{"compound": "Ni2CaSi2", "space_group": "I4/mmm", "method": "phonons alone in PBEsol, at 300 K", "mean free path of electrons at 300 K [nm]": 8.3}
{"compound": "beta-AlNi", "method": "phonons alone in PBEsol, at 300 K", "mean free path of electrons at 300 K [nm]": 18.3}
{"compound": "LaRhAl4Si2", "space_group": "P4/mmm", "method": "phonons alone in PBEsol, at 300 K", "mean free path of electrons at 300 K [nm]": 7.3}
{"compound": "CdHf", "space_group": "P4/nmm", "method": "phonons alone in PBEsol, at 300 K", "mean free path of electrons at 300 K [nm]": 8.7}
{"compound": "IrCa2H6", "space_group": "Fm-3m", "method": "phonons alone in PBEsol, at 300 K", "mean free path of electrons at 300 K [nm]": 13.9}
{"compound": "Pd2YSi2", "space_group": "I4/mmm", "method": "phonons alone in PBEsol, at 300 K", "mean free path of electrons at 300 K [nm]": 8.1}
{"compound": "half-Heusler MgCuBi", "space_group": "F-43m", "method": "phonons alone in PBEsol, at 300 K", "mean free path of electrons at 300 K [nm]": 19.3}
{"compound": "La2AsTe", "space_group": "R-3m", "method": "phonons alone in PBEsol, at 300 K", "mean free path of electrons at 300 K [nm]": 9.1}